[PBEsol+SOC] LiAg3 in I4/mmm: density of states within about 0.2 eV of the Fermi energy = 0.291 states/eV per atom, Fermi-surface average of v_F = 10.68 10⁵ m/s
[AM05] TiTaGeSi3 in C2: density of states within about 0.2 eV of the Fermi energy = 0.257 states/eV per atom
[PBEsol] HfZrTi2N2 in Cmmm, (100) face, 10.4 Å slab: density of states within about 0.2 eV of the Fermi energy = 0.683 states/eV per atom
[PBE] NbWSe4 in Cm, sheet, number of layers: 1: density of states within about 0.2 eV of the Fermi energy = 0.583 states/eV per atom